[DFT (PBEsol)] TiAgCl6 (P-1): lowest optical phonon at the zone centre (negative if imaginary) = 40.48 cm⁻¹
[DFT (PBEsol)] Pb3SnTe4 (Cmmm): lowest optical phonon at the zone centre (negative if imaginary) = 23.80 cm⁻¹, mean lattice thermal conductivity at 300 K = 1.948 W/(m K), mean lattice thermal conductivity at 300 K with a single isotope of each element = 1.955 W/(m K)
[r²SCAN+D3(BJ)] ThOHBr (R-3m): lowest optical phonon at the zone centre (negative if imaginary) = 57.14 cm⁻¹
[PET-OMat-S (machine-learned potential)] Sr2Au3Pb (R-3m): lowest optical phonon at the zone centre (negative if imaginary) = 24.76 cm⁻¹
[MACE-MPA-0 (machine-learned potential)] cinnabar-type mercury(II) telluride, under +3.6% shear between [11-20] and [0001]: lowest optical phonon at the zone centre (negative if imaginary) = 22.44 cm⁻¹
[PET-OMat-S (machine-learned potential)] ZrPt2Ag (I4/mmm): lowest optical phonon at the zone centre (negative if imaginary) = 112.5 cm⁻¹
[DFT (PBEsol)] Sc2InN3 (Immm), -1.6% biaxial strain in the (010) plane: lowest optical phonon at the zone centre (negative if imaginary) = 150.2 cm⁻¹, mean lattice thermal conductivity at 300 K = 16.23 W/(m K), mean lattice thermal conductivity at 300 K with a single isotope of each element = 16.24 W/(m K)
[DFT (PBEsol)] MnIr2Al3 (P4/mmm): lowest optical phonon at the zone centre (negative if imaginary) = 98.99 cm⁻¹
[GFN1-xTB (tight binding)] Si5Ge (P3m1): lowest optical phonon at the zone centre (negative if imaginary) = 72.93 cm⁻¹
[DFT (PBEsol)] Fr3CsPt2H4 (Amm2), +3% (100) biaxial strain: lowest optical phonon at the zone centre (negative if imaginary) = 14.19 cm⁻¹
[DFT (PBEsol)] Sn3CSi (R3m): lowest optical phonon at the zone centre (negative if imaginary) = 19.03 cm⁻¹
[hybrid DFT (HSE06)] FrGaO2 (I-42d): lowest optical phonon at the zone centre (negative if imaginary) = 53.65 cm⁻¹
[MACE-MPA-0 (machine-learned potential)] Pd2AgZn (P4/mmm): lowest optical phonon at the zone centre (negative if imaginary) = 96.58 cm⁻¹
[PET-MAD-S 1.6 (machine-learned potential)] scandium dioxide (ScO2) (P-1): lowest optical phonon at the zone centre (negative if imaginary) = 82.77 cm⁻¹
[hybrid DFT (HSE06)] Zn3Al (I4/mmm): lowest optical phonon at the zone centre (negative if imaginary) = 101.1 cm⁻¹
[DFT (PBEsol)] HfTe (I41md), +4.5% shear strain between [110] and [001]: lowest optical phonon at the zone centre (negative if imaginary) = 95.62 cm⁻¹